- GaAlCl4 (P21/c): r²SCAN formation energy -1.5 eV per atom
- monoclinic Ba3BiCl3Sb2Sr3 (Cm, no. 8): HSE06 (remark: doubtful) mean electron effective mass 0.45 electron masses